Calculated properties

| formula | space group | system | method | remark | result | experiment |
|---|---|---|---|---|---|---|
| FeS(001) surface | Pnma, orthorhombic | slab thickness = 5.6 Å | MACE-MPA-0 (machine-learned potential) | - | surface energy 0.5 J/m² | - |
| HfSSe | P2/m, monoclinic | neutral Hf self-interstitial, 24-atom supercell | PBE+D3(BJ) | - | largest shift of a host atom 0.113 Å | - |
| MgCu2O3 | Pmmn | - | PW91 | - | density of states within about 0.4 eV of the Fermi level 0.370 states/eV per atom; largest spin moment on one atom 0.002 μB | ordered moment = 0.32 μB (for Cu) |
| CuAl₃ | R3̄m, rhombohedral | - | GGA-PBE | - | density of states within about 0.2 eV of the Fermi level 0.361 states/eV per atom | - |
| InGaBi₂ | P3m1, trigonal | - | PET-OMAD-S (machine-learned potential) | - | elastic constant C44 12.75 GPa | - |
| Li4MnVCo2P4 | I-42m | - | GGA-PBE | - | volume 14 Å³ per atom | - |
| Fe₂Ni | Cmme, orthorhombic | - | LDA | - | magnetic moment 1.6 μB per atom | - |
| Sn₂CdSeTe₂(010) surface | P2₁/m, monoclinic | slab thickness = 4.4 Å | GGA-PBE | - | surface energy 0.1 J/m² | - |
| NaCl-type BaSe | - | - | HSE03 | - | calculated widest gap near the Fermi level 2.556 eV; calculated gap between filled and empty levels 2.556 eV | band gap = 3.42 eV (NaCl type, single crystal, 2 K, indirect, X conduction band to Gamma valence band) |
| Sc₂SeTeS | - | two-dimensional (2D) nanosheet | LAK | doubtful | electron affinity 4.9 eV | - |
| Co₃Pd(100) surface | Imm2, orthorhombic | slab thickness = 3.9 Å | GGA-PBEsol | - | work function 4.7 eV | - |
| Heusler VMn₂Al(110) surface | Fm3̄m, cubic | slab thickness = 6.1 Å | r²SCAN | doubtful | work function 4.9 eV | - |
| WSn₂(0001) surface | P6₂22, hexagonal | slab thickness = 5.0 Å | CHGNet 0.3.0 (machine-learned potential) | - | surface energy -0.1 J/m² | - |
| TiVSi₄ | P2₁/m, monoclinic | Cr on the vanadium site, 1 in every 4 substituted | GGA-PBEsol | - | substitution energy 0.8 eV | - |
| ZrGeSi₄N₈ | Pm, monoclinic | - | PET-OMAD-S (machine-learned potential) | - | formation energy -1.0 eV per atom | - |
| Sr₃ZrTiRuO₉ | P3m1, trigonal | La on the Sr site (site 2 of 3), 16.7% La substitution | r²SCAN | - | density of states within about 0.4 eV of the Fermi level 0.180 states/eV per atom; spin polarisation near the Fermi level -98.11 %; net spin moment of the cell 3 μB; largest spin moment on one atom 0.900 μB | - |
| GeS₂ | P4₂/nmc, tetragonal | two-dimensional (2D) nanosheet, 1 layer thick | PBE+D3 | - | calculated smallest direct gap 1.628 eV | - |
| FeAl₂O₄ | I4₁/amd, tetragonal | - | GGA-PBEsol | - | largest spin moment on one atom 3.450 μB | - |
| SnGe(0001) surface | R3̄m, rhombohedral | H-terminated 21.5 Å slab | GGA-PBE | doubtful | density of states within about 0.2 eV of the Fermi level 0.034 states/eV per atom | - |
| Hf5Si3N | P63/mcm | V substituting for Hf (8-fold site), 1 in 20 | GGA-PBE | - | density of states within about 0.4 eV of the Fermi level 0.364 states/eV per atom | - |
| CoPt | Pmma | - | GGA-PBEsol | - | density of states within about 0.2 eV of the Fermi level 1.018 states/eV per atom; mean Fermi velocity 3.184 10⁵ m/s; spin polarisation near the Fermi level -59.80 %; largest spin moment on one atom 1.906 μB; shear modulus (Hill average) 90.44 GPa; Young's modulus (Hill average) 241.6 GPa | CoPt (CuAuI type, P4/mmm): ordered moment = 1.6 μB (for Co, atomically ordered); CoPt (phase not stated): Young's modulus = 196.13 GPa (tempered after quenching, partly ordered) |
| α-cristobalite SiO2 | P41212 | (001) surface, 8.8 Å film | r²SCAN | - | ionization energy 8.4 eV | SiO2 (amorphous): ionisation energy = 9.4 eV |
| RbAu(110) surface | Pm3̄m, cubic | slab thickness = 17.8 Å | RPBE | - | ionization energy 3.4 eV | - |
| TiS₃ | - | neutral S vacancy defect (4-fold site) in a sheet, 32-site supercell, μ_S at the S-rich limit | SevenNet-0+D3(BJ) (machine-learned potential) | - | formation energy 1.4 eV | - |